Computed values

| Compound | Case | Functional | Remark | A_iso(115In) of the atom with the highest spin population, q = 0 [MHz] |
|---|---|---|---|---|
| V_Ga near the interface of pseudomorphic In0.5Ga0.5As on InP(001) | distance from interface 1 into In0.5Ga0.5As = 2.3 Å, 4 bonds to As | HSE06 hybrid DFT | one site in one model; the defect moves or rebonds away from this site; this method missed its lab check | 3578.4 |
| an O vacancy with added F near the interface of Al2O3 on In-terminated InP(001) | 0.1 Å into the amorphous Al2O3 from interface 1, the upper cation-terminated (001) face of InP against Al2O3 | HSE06 hybrid DFT | one site in one model; this method missed its lab check | 6522.6 |